{"compound": "TlBe2(BO3)F2", "space_group": "R32", "method": "DFT (r2SCAN)", "isochoric specific heat at 298 K [J/(g K)]": 0.441}
{"compound": "LiGaGeO4", "space_group": "R-3", "system": "T = 300 K", "method": "DFT (r2SCAN)", "median free path (heat carriers) [nm]": 81, "median speed (heat carriers) [km/s]": 2.8, "median lifetime (heat carriers) [ps]": 25}